crystal  space group  theory  computed largest energy gap near the Fermi level [eV]  computed energy gap between occupied and unoccupied states [eV]
Ca1 Li4 Sb2  R-3m  hybrid DFT (HSE06)  1.212  1.212
O3 Si1 Sr1  Pm-3m  HISS  6.290  6.290